Computed values

La2SeS2 (space group Pnma, #62) by DFT-r2SCAN => energy of formation -2.47 eV per atom
LiPt3B (space group P-62m, #189) by DFT-r2SCAN => energy of formation -0.41 eV per atom
ZnNiF6 (space group R-3, #148) by r2SCAN+rVV10 => energy of formation -2.09 eV per atom
Sb2Se2S (space group R-3m, #166) by r2SCAN+rVV10 => energy of formation -0.28 eV per atom